bare copper(111), reaction AlEt3 → AlEt2* + Et* (AlEt3 = triethylaluminium) at a full inhibitor layer of aniline (bound by aniline → C6H6N* + ½ H2; 5.4 per nm²), supercell area of 1.48 nm² by optB88-vdW//r2SCAN+rVV10 (remark: not checked against measurements; a structure isn't fully relaxed; a surface atom is drawn up, over an unknown barrier; an inhibitor lifts off the surface, over an unknown barrier; from a constrained structure, not a true saddle; includes a rearrangement of the surface; the inhibitors move aside, over an unknown barrier) -> transition-state energy (relative to the separated reactants) 3.18 eV, activation barrier (from the adsorbed state) 3.89 eV, shift of the transition-state energy by the inhibitor (inhibited less uninhibited surface, each at its best site) 4.09 eV
bare Ru(0001), reaction Ru(EtCp)2 → C14H17Ru* + H* (by C-H scission; Ru(EtCp)2 = bis(ethylcyclopentadienyl)ruthenium) at a full inhibitor layer of CF3C2H4SH (bound by CF3C2H4SH → C3H4SF3* + ½ H2; 5.7 per nm²), less one molecule per cell,, 1.57 nm² cell by r2SCAN+rVV10 (remark: the reference layer relaxed to a lower form) -> reacting C-H distance at the transition state 1.66 Å, reacting H-Ru distance at the transition state 1.69 Å, reacting C-Ru distance at the transition state 2.32 Å
amorphous Si3N4 with 4.3×10¹⁴ cm⁻² NH2 and 4.3×10¹⁴ cm⁻² NH, reaction [C6H5O]* + Hf(NMe2)4 → NMe2* + [C6H5O]Hf(NMe2)3 (Hf(NMe2)4 = tetrakis(dimethylamido)hafnium) at a full inhibitor layer of phenol (bound by phenol → C6H5O* + H*; 1.7 per nm²), less one molecule per cell,, supercell area 1.16 nm², p_gas = 10 Pa by transition-state theory on HSE06-D3(BJ)//r2SCAN+rVV10 (remark: not checked against measurements; from a constrained structure, not a true saddle; its edge-sharing tetrahedra may be unusually reactive; one patch of a glass that a learned potential made; the slab has a lower form; with estimated vibrations) -> log10 of the net rate per site in s⁻¹, ignoring competing reactions (150 °C) -7.9, log10 of the net rate per site in s⁻¹, ignoring competing reactions (250 °C) -7.6, log10 of the net rate per site in s⁻¹, ignoring competing reactions (350 °C) -7.3
amorphous SiO2 with 4.1 OH per 100 Å² of surface, reaction Mo(CO)6 → Mo(CO)5* + CO at a full inhibitor layer of octylphosphonic acid (bound by OctPO3H2 + OH* → PC8H18O3* + H2O; 4.1 per nm²), supercell area 1.45 nm², p_gas = 10 Pa by transition-state theory on rev-vdW-DF2//r2SCAN+rVV10 (remark: not checked against measurements; from a constrained structure, not a true saddle; one patch of a glass that a learned potential made; the slab has a lower form; with estimated vibrations) -> log10 of the rate constant of the reaction from the adsorbed state in s⁻¹ (250 °C) -49.4